Simulation summary

hydroxylated monoclinic HfO2(001), with 7.6 bridging OH per nm², reaction O-H* + SiH2(NEt2)2 → O-SiH2(NEt2)* + HNEt2 (first ligand exchange), 1.06 nm² cell
functional: r²SCAN+rVV10
remark: this method missed its lab check on barriers; crowded by its periodic images
E<sub>a</sub> from the initial state of the path: 0.06 eV
ΔE‡ relative to separated reactants: -1.14 eV
reverse barrier (from the adsorbed state): 0.42 eV

amorphous phase of In-Ga-Zn-O with 3:2:1 cation stoichiometry, Zn atom (neighbours O at 1.87, 1.94, 2.05 and 2.14 Å; nearest metal Ga at 2.91 Å; 2.15 Å from the defect) at an O vacancy with one H 3.1 Å away (charge 0; as H on metal; the missing O was bonded to 2 In and 2 Ga; the metals nearest to the vacant site are Zn at 2.2 Å, In at 2.2 Å, In at 2.3 Å, In at 2.5 Å and Ga at 3.6 Å)
functional: LAK on r²SCAN geometries
remark: not checked against measurements; a learned potential made the glass; it may ionize in a larger cell; the isotropic part lacks core polarization; this form is never the stable one in HSE06
A<sub>iso</sub>(⁶⁷Zn): 11.0 MHz
principal ⁶⁷Zn hyperfine coupling constant of smallest magnitude: 7.2 MHz
⁶⁷Zn hyperfine coupling A<sub>yy</sub> (intermediate-magnitude principal value): 11.4 MHz
principal ⁶⁷Zn HFCC (largest in magnitude): 14.4 MHz

Si substituting for Al at the coincidence interface of IrAl(110) with O-terminated α-quartz SiO2(0001), one solute atom per 1.27 nm², matched at 10:6 surface cells, rotated by 0°, SiO2 strained by 1.4% and -0.6%
functional: GGA-PBEsol
remark: the same calculation in r2SCAN missed its lab check; an idealized interface, with no sites tried inside the SiO2; the partner has distorted; the conductor would break within itself first; the fracture surfaces are metastable; the bare oxygen-rich face may have a lower form
change in Griffith work of interfacial separation per solute atom (Rice-Wang, negative if embrittling), solute on the IrAl fracture surface: -0.38 eV

Ti<sub>2</sub>AlN (P6<sub>3</sub>/mmc), point defect Ta<sub>Al</sub>
functional: r²SCAN
net Bader charge of tantalum: -1.22 e
local magnetic moment on Ta: 0 μB
defect relaxation volume: 2.4 Å^3
nearest Ta–Ti separation: 2.83 angstrom
nearest Ta–Al separation: 2.95 angstrom

IGZO (P2/m), W<sub>In</sub>-O<sub>i</sub>, cation-ordered model, 6-fold O-coordinated In site, mean neighbour distance 2.19 Å, spin moment 0 μB at charge +3 and 1 μB at charge +2, higher-energy local minimum at charge +2
functional: HISS
remark: one charge is never the lowest (negative U)
mass-weighted lattice relaxation ΔQ between the +3 and +2 charge states: 3.07 amu^½ Å
largest single-atom relaxation between charge states +3 and +2: 0.17 angstrom

6-layer stack of BN in Ab Bc Ab Ca Ab Bc stacking, sites labeled bottom to top, uppercase for anions and lowercase for cations
functional: r²SCAN+rVV10
remark: not checked against measurements
⟨φ⟩_5 − ⟨φ⟩_4 (layer averages of the electrostatic potential at the atoms, numbered from the lowest layer): 118.6 mV
areal density of electrons transferred upward from layer 4 to layer 5: -3.25 ×10¹² cm⁻²
⟨φ⟩_6 − ⟨φ⟩_5 (layer averages of the electrostatic potential at the atoms, numbered from the lowest layer): 93.9 mV
areal density of electrons transferred upward from layer 5 to layer 6: -2.95 ×10¹² cm⁻²

HCOOH* → HCO* + OH* on rhodium(211) with a preadsorbed acac layer of 1.7 acac per nm², 1.78 nm² cell, acac: acetylacetonate
functional: r²SCAN+rVV10//rev-vdW-DF2
remark: not checked against measurements; the slab's lower magnetic state isn't used
reaction energy relative to isolated adsorbed species, without coadsorbate interactions: -0.70 eV

TaI adsorbed on aluminum-terminated Al<sub>3</sub>Ta(110) after deposition of 17.2 at./nm² of aluminum, periodic surface cell of 1.4 square nanometres
functional: rev-vdW-DF2
remark: the surface itself rearranges; an adsorbed state may be short-lived
net adsorbate charge (Bader partitioning of the electron density): -0.86 e
ΔΦ (after minus before adsorption): 0.21 eV
highest adsorbate normal-mode frequency (harmonic approximation): 198 cm-1

wurtzite ZnO, K on Zn's site, charge -1, no free-carrier scattering, 1e20 defects/cm³
functional: PBEsol (partly with r²SCAN force constants) + T-matrix and Boltzmann transport
remark: the same calculation in r2SCAN missed its lab check on dopants that give free carriers; the defect's scattering is probably a little low; the longest shear waves are probably too slow
average phonon-defect scattering rate at 0.5 THz: 0.11 ns⁻¹
average phonon-defect scattering rate at 1 THz: 1.5 ns⁻¹

iridium monosilicide (Pnma), dissolved Be, chemical potentials bounded by the elemental phases or spontaneous vacancy formation, competing compounds not considered
functional: r²SCAN
remark: not checked against measurements
equilibrium interstitial diffusion activation energy Q in the Ir-rich limit, measured from its lowest-energy site: 1.78 eV
equilibrium interstitial diffusion activation energy Q in the Si-rich limit, measured from its lowest-energy site: 1.91 eV

amorphous Ta2O5, one Ne atom, at one cell's lowest site, centred 2.6 Å from the nearest atom of the undisturbed glass, closest contact Ne to O 2.66 Å, at rest
functional: r²SCAN+rVV10
remark: a learned potential made the glass
neon partial charge from Bader analysis: -0.02 e
displacement of the most displaced atom of the amorphous host: 0.06 angstrom
distortion energy of the glass matrix: 0.01 eV

reaction Hf(CH3O)(MeCp)2(CH3)(NH2)* → Hf(CH3O)(MeCp)2(NH2)* + CH3* on Hf/N-terminated HfN(100)
functional: rev-vdW-DF2
remark: this method missed its lab check; only an estimate, as no saddle converged
E<sub>a</sub> from the adsorbed reactant: 0.99 eV

α-quartz silicon dioxide (P3<sub>2</sub>21), P<sub>Si</sub>-O<sub>i</sub>, net spin moment: 1 μB for charge 0, 0 μB for charge -1, metastable defect configuration for charge 0
functional: HSE06
remark: such barriers missed their lab check, and real ones can be far lower
classical thermal barrier for electron capture from the 1D configuration-coordinate model, starting charge state 0: 1.52 eV
non-radiative electron-capture barrier by Marcus theory, starting from charge state 0: 1.00 eV
hole capture barrier from Marcus theory (initial charge state -1): 0.07 eV

homogeneous gas-phase silylation step CoCl<sub>2</sub> + SiHCl<sub>3</sub> → Co(SiCl<sub>3</sub>)Cl + HCl
functional: ωB97X-D3(BJ)
remark: a ground state's spin is unsure
Co-Si distance (new bond, first product): 2.38 angstrom
Mayer bond order (MBO) of the newly formed Co–Si bond in the first product: 0.93
Hirshfeld charge of Co in the first product: 0.47 e

SiH<sub>3</sub>N(CH<sub>3</sub>)<sub>2</sub>* → SiH<sub>2</sub>N(CH<sub>3</sub>)<sub>2</sub>* + H* on Co/Si-terminated CoSi(100) with 3.4 preadsorbed N(CH<sub>3</sub>)<sub>2</sub> per nm², periodic surface cell of 1.17 square nanometres
functional: harmonic transition-state theory on optB88-vdW//rev-vdW-DF2
remark: the same calculation in rev-vdW-DF2 missed its lab check on clean surfaces' barriers; the layer rearranges into a higher form than its reference, and a lower one may exist; it may split as it lands; may be too fast, as any rise to the separated fragments isn't counted
log10 of the forward rate constant in s⁻¹ at 200 °C: 12.6
log10 of the forward rate constant in s⁻¹ at 300 °C: 12.7
log10 of the forward rate constant in s⁻¹ at 400 °C: 12.8

aqueous cleavage of the Si-O bond of Si(OH)3-OGe(OH)3 (a cluster model of SiGe's oxide) by two HF, 3 additional explicit water molecules, 1 M preassociated etchant, associative pathway
functional: ωB97M-V/SMD//B3LYP-D4
remark: this method missed its lab check
Gibbs energy change ΔG for forming the prereaction complex from the separated reactants at 25 °C: 23.3 kJ mol⁻¹
ΔG of TS1 for Si-F bond formation at 25 °C with respect to the separate reactants: 51.0 kJ mol⁻¹
Gibbs free energy of the intermediate (adduct) relative to the separated reactants at 25 °C: 30.7 kJ mol⁻¹
free-energy change from the separated reactants to the second transition state (Si–O bond scission accompanied by hydrogen transfer) at 25 °C: 37.5 kJ mol⁻¹
relative Gibbs energy of the post-reaction complex (25 °C, separated reactants as zero): -1.6 kJ mol⁻¹